First-principles data

DFT-PBEsol gives Li8WO6 in #148 ((0001) biaxial strain, ε = +1.5%) (remark: doubtful) a near-Fermi-level density of states (DOS, window half-width ≈ 0.4 eV) of 0.455 states/eV per atom. vdW-DF-C09 predicts that ordered TiSi0.875Ge0.125 in #10 (-2.4% axial strain in the [100] direction) has a near-Fermi-level density of states (DOS, window half-width ≈ 0.4 eV) of 0.587 states/eV per atom. r2SCAN+rVV10 gives In in #64 a near-Fermi-level density of states (DOS, window half-width ≈ 0.4 eV) of 0.258 states/eV per atom. revTPSS gives MgCuO2 in P4mm (remark: doubtful) a near-Fermi-level density of states (DOS, window half-width ≈ 0.4 eV) of 0.262 states/eV per atom. DFT-PBEsol gives Fe9AuSn2 in #65 a near-Fermi-level density of states (DOS, window half-width ≈ 0.4 eV) of 0.767 states/eV per atom, a spin polarisation near the Fermi level of -44.77 % and a max. atomic spin moment m_s of 2.383 μ_B. DFT-PBEsol predicts that MoCoNi2 in Pmmm (remark: not the ground state) has a near-Fermi-level density of states (DOS, window half-width ≈ 0.4 eV) of 1.286 states/eV per atom and a max. atomic spin moment m_s of 0.970 μ_B. DFT (LDA) predicts that Pt3NiSi4 in #36 has a near-Fermi-level density of states (DOS, window half-width ≈ 0.4 eV) of 0.259 states/eV per atom. DFT-PBE gives CaMgCuS3 in #190 (remark: doubtful) a near-Fermi-level density of states (DOS, window half-width ≈ 0.4 eV) of 0.519 states/eV per atom. optB88-vdW predicts that Mo3ReS8 in #187 (P = 2 GPa) has a near-Fermi-level density of states (DOS, window half-width ≈ 0.4 eV) of 0.250 states/eV per atom. r2SCAN+D3(BJ) predicts that RbAgCuBr4 in #119 has a near-Fermi-level density of states (DOS, window half-width ≈ 0.4 eV) of 0.194 states/eV per atom. DFT-r2SCAN gives ordered TiTa0.5Nb0.5Al6 in #47 (-2% axial strain in the [100] direction) a near-Fermi-level density of states (DOS, window half-width ≈ 0.4 eV) of 0.276 states/eV per atom, a total energy per atom referenced to zero strain of 4.103 meV atom⁻¹ and a uniaxial tensile stress (negative in compression) of -3.930 GPa. PBE+SOC predicts that TaSiC2 in #6 has a near-Fermi-level density of states (DOS, window half-width ≈ 0.4 eV) of 0.278 states/eV per atom. DFT (LDA) gives Zr2Mo5CrN8 in #10 ((001) biaxial strain, ε = +3.6%) a near-Fermi-level density of states (DOS, window half-width ≈ 0.4 eV) of 0.519 states/eV per atom and a max. atomic spin moment m_s of 0.023 μ_B. DFT-PBE gives MnZn5O6 in P3m1 (+3% uniaxial strain along [11-20]) a near-Fermi-level density of states (DOS, window half-width ≈ 0.4 eV) of 0.057 states/eV per atom, a spin polarisation near the Fermi level of 65.43 %, a max. atomic spin moment m_s of 4.321 μ_B, a total energy per atom referenced to zero strain of 3.534 meV atom⁻¹ and a uniaxial tensile stress (negative in compression) of 3.081 GPa. DFT-PBE predicts that Na2FeCdAs2 in #115 (collinear AFM, moments changing sign from one (001) plane to the next) has a near-Fermi-level density of states (DOS, window half-width ≈ 0.4 eV) of 0.589 states/eV per atom and a max. atomic spin moment m_s of 3.035 μ_B. DFT-PBE gives Zr2Ag in #63 a near-Fermi-level density of states (DOS, window half-width ≈ 0.4 eV) of 1.128 states/eV per atom and an energy relative to the I4/mmm ordering of 127.3 meV atom⁻¹. DFT (LDA) gives ordered TiS1.5Te0.5 in #156 (remark: doubtful) a near-Fermi-level density of states (DOS, window half-width ≈ 0.4 eV) of 0.661 states/eV per atom. DFT (LDA) predicts that Na2V3S6Te in #189 (remark: doubtful: the average over energy may be far from the value at the Fermi level itself, and can even change the other way) has a near-Fermi-level density of states (DOS, window half-width ≈ 0.4 eV) of 0.392 states/eV per atom. rVV10 gives NbMoSe4 in #51 (P = 2 GPa) (remark: doubtful) a near-Fermi-level density of states (DOS, window half-width ≈ 0.4 eV) of 0.510 states/eV per atom. rVV10 predicts that TeMo3O12 in #6 (remark: doubtful) has a near-Fermi-level density of states (DOS, window half-width ≈ 0.4 eV) of 0.108 states/eV per atom. LAK predicts that ordered SnS0.5Se1.5 in #187 (remark: doubtful) has a near-Fermi-level density of states (DOS, window half-width ≈ 0.4 eV) of 0.320 states/eV per atom. DFT-PBEsol predicts that Ti2VMoSi8 in #21 has a near-Fermi-level density of states (DOS, window half-width ≈ 0.4 eV) of 0.382 states/eV per atom. DFT (LDA) gives Cu6Al5 in #15 ((001) biaxial strain, ε = +3%) a near-Fermi-level density of states (DOS, window half-width ≈ 0.4 eV) of 0.331 states/eV per atom. rev-vdW-DF2 gives Te in #221 (relaxed from R-3m) a near-Fermi-level density of states (DOS, window half-width ≈ 0.4 eV) of 0.597 states/eV per atom and a structural energy difference relative to the Pm-3m form of 0.00 meV atom⁻¹. RPBE+SOC gives Ga3N2P in #186 (P = 1.5 GPa) a near-Fermi-level density of states (DOS, window half-width ≈ 0.4 eV) of 0.058 states/eV per atom. DFT (LDA) gives TiW2MoS8 in #156 (-1.5% axial strain in the [11-20] direction) (remark: doubtful: the average over energy may be far from the value at the Fermi level itself, and can even change the other way) a near-Fermi-level density of states (DOS, window half-width ≈ 0.4 eV) of 0.141 states/eV per atom. vdW-DF-C09 predicts that HfVTi2O8 in #65 (+1.6% axial strain in the [100] direction) (remark: doubtful) has a near-Fermi-level density of states (DOS, window half-width ≈ 0.4 eV) of 0.274 states/eV per atom and a spin polarisation near the Fermi level of 90.05 %. DFT-PBE gives Hf2Ta3CrC6 in Cm a near-Fermi-level density of states (DOS, window half-width ≈ 0.4 eV) of 0.287 states/eV per atom, a spin polarisation near the Fermi level of 1.21 % and a max. atomic spin moment m_s of 2.094 μ_B. DFT-r2SCAN predicts that WMo2N3 in #164 ([0001] axis strained by +2%, remaining dimensions unchanged) has a near-Fermi-level density of states (DOS, window half-width ≈ 0.4 eV) of 0.478 states/eV per atom, a total energy per atom referenced to zero strain of 9.137 meV atom⁻¹ and a uniaxial tensile stress (negative in compression) of 14.56 GPa. AM05 predicts that W2B in #60 has a near-Fermi-level density of states (DOS, window half-width ≈ 0.4 eV) of 0.402 states/eV per atom. DFT-PBE predicts that Cr7MoN8 in Cm (+0.75% biaxial strain in the (001) plane) (remark: doubtful) has a near-Fermi-level density of states (DOS, window half-width ≈ 0.4 eV) of 0.621 states/eV per atom, a total energy per atom referenced to zero strain of 1.398 meV atom⁻¹ and an average in-plane normal stress (+ tensile, − compressive) of 3.608 GPa. DFT-PBE predicts that Cr2WHfN4 in #156 ((0001) biaxial strain, ε = -2%) (remark: doubtful) has a near-Fermi-level density of states (DOS, window half-width ≈ 0.4 eV) of 0.496 states/eV per atom.